DFT results

According to DFT (PBEsol), orthorhombic La2PdAg (Amm2) has a theoretical energy band gap of 0.00 eV.